optB86b-vdW predicts that GaAuSe₂(100) surface (#33) (slab thickness = 10.1 Å) (remark: doubtful: it includes the strain energy of another functional's geometry) has an E_surf of 0.38 J/m². r2SCAN+D3(BJ) predicts that Hf₂TeSeH₂I₂ (#6) has a volume per atom of 21.8 Å3/atom. r2SCAN+D3(BJ)-ATM predicts that MgLi₂GeS₄ (#82) has a theoretical largest gap near EF of 3.382 eV and a theoretical HOMO-LUMO energy gap ΔEHL of 3.382 eV. PBEsol predicts that tantalum on the zirconium site in HgZr (#123) (sublattice concentration 1/16) has an electronic DOS in a window of about ±0.4 eV centered on the Fermi energy of 0.904 states/eV per atom. WC gives Pt₃Rh (#139) (remark: doubtful: it includes the strain energy of another functional's geometry) a formation energy per atom of -0.01 eV/atom. MS-B86bl predicts that a neutral aluminum-site vacancy (site 2 of 5) in titanium monoaluminide (#156) (Al-rich limit, 40-atom supercell) (remark: doubtful: it includes the strain energy of another functional's geometry) has a formation energy E_f of 1.08 eV. r2SCAN+rVV10 predicts that nitrogen on the oxygen site in double perovskite IrLaBa₂O₆ (#148) (sublattice concentration 1/18) (remark: doubtful: it includes the strain energy of another functional's geometry) has a substitutional energy of 3.85 eV. PBEsol predicts that NiTa₂Si₂(100) surface (#12) (slab thickness = 8.3 Å) has an electronic DOS in a window of about ±0.2 eV centered on the Fermi energy of 0.736 states/eV per atom. HSE06 gives CaBaAs₂ (#187) a theoretical minimum direct band gap of 1.100 eV and a hole effective mass (harmonic mean over directions) of 0.644 m_0. r2SCAN gives a (110) film of HfAgCuIn (about 14 Å thick) a vacuum work function of 4.37 eV. WC predicts that In₅Y₄Ba(110) surface (#123) (slab thickness = 10.7 Å) (remark: doubtful: it includes the strain energy of another functional's geometry) has an E_surf of 0.94 J/m². GAM gives C substituting for N (next to 3 Al and 1 Sc) in ScGaAlN3 (P63mc) (1 in 18) (remark: doubtful: it includes the strain energy of another functional's geometry) a substitutional energy of 3.75 eV. HSE06 gives a neutral Ni vacancy in Nb3Ni (Pm-3n) (32-atom cell) an electronic DOS in a window of about ±0.4 eV centered on the Fermi energy of 0.830 states/eV per atom. PBEsol predicts that Pb₃S₂Br₂(110) surface (#12) (slab thickness = 8.0 Å) has an E_vac − E_CBM of 3.53 eV. N12 gives a neutral Ga vacancy (site 3 of 3) in Ga4N3P (Pmn21) (32-atom cell) a total spin magnetic moment of the cell of 3.001 μB and a highest spin magnetic moment among all atomic sites of 0.531 μB. HSE06 predicts that the (10-11) surface of α-B (R-3m) (8.0 Å film) (remark: doubtful: it includes the strain energy of another functional's geometry) has an E_surf of 2.64 J/m². PBEsol gives AlTaB(001) surface (#63) (slab thickness = 6.2 Å) an electronic DOS in a window of about ±0.2 eV centered on the Fermi energy of 0.360 states/eV per atom. PBEsol+DMFT predicts that niobium on the tantalum site (site 2 of 4) in WTa₄C₂N₃ (#156) (sublattice concentration 1/16) has a largest paramagnetic-state d-shell local moment at long times of 0.000 μB and a maximum equal-time d-shell moment of 1.619 μB. PBEsol predicts that Zn substituting for In in CoCuIn (Cmcm) (1 in 8) has an a of 4.034 angstrom, a unit-cell edge length b of 8.312 angstrom, a lattice parameter c of 4.988 angstrom, a ⟨dNN⟩ (dopant site, 15-fold coordination) of 2.860 angstrom and a relative variation of the volume per atom of -1.975 %. LDA+SOC predicts that neptunium monoselenide(110) surface (#225) (slab thickness = 8.0 Å) (remark: doubtful: it includes the strain energy of another functional's geometry) has an E_surf of 1.48 J/m². PBEsol predicts that CuAu₂(001) surface (#139) (slab thickness = 11.4 Å) has an E_surf of 0.99 J/m². r2SCAN-L predicts that a neutral aluminum-site vacancy (next to 4 Al and 10 Mo) in Al₃Mo₄ (#139) (Al-rich limit, 35-atom supercell) (remark: doubtful: it includes the strain energy of another functional's geometry) has a formation energy E_f of 3.19 eV. PET-OMAD-S (machine-learned potential) gives Nb7Ir6 (R-3m) (remark: without LO-TO splitting) a highest optical phonon frequency at Γ of 287 cm^-1. vdW-DF-cx predicts that PtNi3Ge2 (P4mm) has an electronic DOS in a window of about ±0.4 eV centered on the Fermi energy of 0.307 states/eV per atom.